DFT results

the formation of H2 and GeH(OH)(GeH3)2 from H2O and GeH2(GeH3)2 in aqueous solution (undissociated molecules at 1 mol/L in pure water, no explicit solvent) was studied in r²SCAN-D4/SMD//B3LYP-D4 (remark: checked against only a few measurements), where its Gibbs free energy change for the reaction at 25 °C equals 1.1 kJ mol⁻¹.
the aqueous reaction CH3C(O)OOH + SiH(OH)3 → CH3COOH + Si(OH)4 (undissociated molecules at 1 mol/L in pure water, no explicit solvent) was studied in PBE0-D3(BJ)/SMD//B3LYP-D4 (remark: checked against only a few measurements), where its Gibbs free energy change for the reaction at 25 °C equals -441.1 kJ mol⁻¹.